compound & space group & case & method & remark & maximum zone-center phonon frequency (no LO-TO splitting) [cm⁻¹] \\
\hline
CoNbO$_3$ & R$\bar{3}$, rhombohedral & - & DFT (PBEsol) & without LO-TO splitting & 576 \\
Cs$_2$LiInF$_6$ & P$\bar{3}$m1, trigonal & - & PET-MAD-S 1.6 (machine-learned potential) & without LO-TO splitting & 516 \\
WRu$_2$Zn & Fm$\bar{3}$m, cubic & P = 2.5 GPa & r2SCAN meta-GGA & without LO-TO splitting & 253 \\
Ba$_2$P & Pnnm, orthorhombic & - & PET-OMat-S (machine-learned potential) & without LO-TO splitting & 185 \\
Hf$_3$Zn & Pm$\bar{3}$m, cubic & - & DFT (PBEsol) & without LO-TO splitting & 158 \\
CaRh$_2$AlSi & I4mm, tetragonal & P = 5 GPa & DFT (PBEsol) & without LO-TO splitting & 414 \\
B$_2$Ga$_2$Al$_3$Sb$_7$ & R3m, rhombohedral & - & PET-OMat-S (machine-learned potential) & without LO-TO splitting & 525 \\
Ca$_2$CN$_2$BrI & Cm, monoclinic & - & DFT (PBEsol) & without LO-TO splitting & 2030 \\